mBJ predicts that HfSiC2 (No. 156) (+1% uniaxial strain along [0001], other dimensions held) has a calculated E_gap of 1.93 eV.

HSE predicts that ScHfO2 (No. 194) (on the lattice of ScHfN2) has a calculated E_gap of 0.00 eV.

HSE gives Ag2Al2SSe3 (No. 5) a calculated E_gap of 2.51 eV.

HSE gives Ti3O (No. 65) a calculated E_gap of 0.00 eV.

rev-vdW-DF2 gives Mg4IrPtSi2 (P-6m2) (on the lattice of Mg4IrPtAl2) a calculated E_gap of 0.00 eV.

TPSS predicts that Zr3MoCu2 (No. 123) has a calculated E_gap of 0.00 eV.

HSE predicts that Sr2PdH4 (No. 139) (on the lattice of Ca2PdH4) has a calculated E_gap of 1.46 eV.

r2SCAN+SOC gives ZrAu5Sb (No. 123) (on the lattice of ZrPt5Sb) a calculated E_gap of 0.00 eV.